Calculated properties

Y3PdIn2Al3 (space group P-62m) by r²SCAN+SOC (remark: doubtful: it includes the strain energy of another functional's geometry) => formation energy -0.74 eV/atom